{"compound": "monoclinic In₂Al₂BAs₄P", "space_group": "Cm, monoclinic", "method": "DFT-HSE06", "enthalpy of formation [eV atom⁻¹]": -0.27}
{"compound": "rhombohedral La₄Hf₂TiO₁₂", "space_group": "R-3, rhombohedral", "method": "MACE-MPA-0 (machine-learned potential)", "enthalpy of formation [eV atom⁻¹]": -3.61}